PET-MAD-S 1.6 (machine-learned potential) predicts that the (100) facet of CsRb₄F₅ [C2/m] (11.6 Å film) has a surface formation energy of 0.52 J/m^2.
MACE-MPA-0 (machine-learned potential) predicts that Ba₂Sr₆Ca [C2/m] has a bulk modulus B_0 of 13 GPa.
HSE06+D3 predicts that a sheet of Ga6Te5Se [Cm] (1 layer) has a calculated bandgap of 2.17 eV.
rVV10 gives a P substitutional on Te (site 1 of 2) in Zr₃SSe₃Te₂ [P3m1] (1 in 8) an electronic DOS in a window of about ±0.4 eV centered on the Fermi energy of 0.270 states/eV per atom.
vdW-DF-cx gives the (110) facet of MoReS₂Te₂ [Imm2] (5.0 Å film) a work function φ of 4.64 eV.
LDA predicts that the (100) facet of Ag₂CdSiS₄ [I4̄2m] (11.0 Å film) has an electron affinity χ of 5.20 eV.
r²SCAN predicts that a Ga substitutional on Ag in wurtz-stannite Ag₂CdGeS₄ (1 in 8) has a calculated widest DOS gap near the Fermi level E_F of 1.070 eV and a calculated E_LUMO − E_HOMO of 1.070 eV. As measured, undoped Ag2CdGeS4 (orthorhombic, Pna2_1, Pna21) has a band gap of 2.32 eV.
GGA-PBEsol gives neutral Ga on the Al site in ScGa₂AlN₄ [Amm2] (32-atom cell, from the pure elements) a formation enthalpy of 1.64 eV.
r²SCAN predicts that the (100) facet of Sc₂Pd₂Ga [Immm] (6.4 Å film) has a calculated bandgap of 0.00 eV.
rVV10 predicts that HfZr2S3Te3 [P1] has a bulk modulus B_0 of 31 GPa.
optPBE-vdW gives a neutral Nb vacancy (site 5 of 5) in Nb₁₄ZnSn [P4/mmm] (32-atom cell, from the pure elements) (remark: doubtful: it includes the strain energy of another functional's geometry) a formation enthalpy of 2.14 eV.
GGA-PBEsol predicts that Mn₂Ga₃ [P4/m] has an electronic DOS in a window of about ±0.2 eV centered on the Fermi energy of 0.516 states/eV per atom, a spin polarization around the Fermi energy of -13.39 %, a Hill shear modulus of 62.28 GPa, a Hill Young's modulus E_H of 161.0 GPa, an elastic tensor component C11 of 208.1 GPa and an elastic tensor component C12 of 101.0 GPa.
PBEsol+DMFT gives a neutral vanadium vacancy (site 3 of 3) in a sheet of WV₃Se₈ (36-atom cell) a maximum dynamically screened moment of a d shell in the paramagnetic state of 0.688 μB and a largest instantaneous d-shell magnetic moment of 1.908 μB.
r2SCAN+rVV10 gives the (101̄1) facet of Ni₂Se₃ [R3̄c] (10.0 Å film) an electronic DOS in a window of about ±0.2 eV centered on the Fermi energy of 0.547 states/eV per atom.
r²SCAN predicts that a neutral O vacancy (next to 2 Zr) in Ba2ZrSnO6 [P4/mmm] (30-atom cell, from the pure elements) has a formation enthalpy of 7.07 eV.
GGA-PBEsol predicts that a Rh substitutional on Si in β-Si₃N₄ (1 in 18) has a calculated widest DOS gap near the Fermi level E_F of 1.641 eV and a calculated E_LUMO − E_HOMO of 0.322 eV. In experiments on undoped Si3N4 (amorphous), the band gap is 5.0 eV (298 K).